NaBaNbBiO$_6$ [F$\bar{4}$3m, no. 216]; r2SCAN; lattice constant a: 8.370 Å; ρ$_{calc}$: 6.322 g cm⁻³; mean nearest-neighbour distance: 2.199 Å; smallest first-neighbour distance of barium: 2.961 Å; longest Ba bond length in the first coordination shell: 2.961 Å
CsBiF$_4$ [R$\bar{3}$m, no. 166]; r2SCAN; lattice constant a: 4.194 Å; unit cell dimension c: 23.40 Å; ρ$_{calc}$: 5.840 g cm⁻³; mean nearest-neighbour distance: 2.429 Å; smallest first-neighbour distance of cesium: 2.937 Å; longest Cs bond length in the first coordination shell: 2.937 Å